First-principles data

r2SCAN run on orthorhombic cadmium palladium platinum oxide CdPdPt₂O₆ (space group Cmmm) finished: B/G ratio = 2.93, longitudinal acoustic velocity = 5.57 km s⁻¹, speed of sound (transverse waves) = 2.70 km s⁻¹, average speed of sound = 3.03 km s⁻¹, Θ_D = 398 K, amorphous limit of the lattice thermal conductivity = 1.2 W/mK
r2SCAN run on tetragonal Cu₁₅Zn intermetallic (space group P4/mmm) finished: lightness (L*) = 86, CIE a* = 2, CIE b* = 9, metric chroma C*_ab = 9
r2SCAN run on hexagonal molybdenum manganese gallium carbide MoMnGaC (space group P6₃mc) finished: ρλ product along the least favorable axis = 28.5 ×10⁻¹⁶ Ω m², spin polarization P of the electric current = -58 %
HSE06 run on monoclinic manganese gallium iodide MnGa₂I₈ (space group C2/m) finished: theoretical band gap = 2.7 eV
r2SCAN run on orthorhombic LaPd₂Cu intermetallic (space group Pnma) finished: lightness (L*) = 76, CIE a* = 0.00, CIE b* = -1, metric chroma C*_ab = 1
r2SCAN run on monoclinic EuSc₃B₄O₁₂ (space group C2/c) finished: rate of change of the band gap with pressure = 26.6 meV/GPa, theoretical derivative of the band gap with respect to ln V = -3.83 eV, theoretical hydrostatic deformation potential of the lowest direct gap (dE/d ln V) = -4.10 eV, d ln μ/d ln V of the magnetic moment μ = 0.26, modulus of hydrostatic compression = 144 GPa
r2SCAN run on monoclinic Hf₈C₂O (space group C2/m) finished: Hf 5d partial density of states at the Fermi level per eV per Hf atom = 0.43, C 2p partial density of states at the Fermi level per eV per C atom = 0.079, O 2p partial density of states at the Fermi level per eV per O atom = 0.029
HSE06 run on C24H24N2O8 (space group P-1) finished: theoretical band gap = 3.3 eV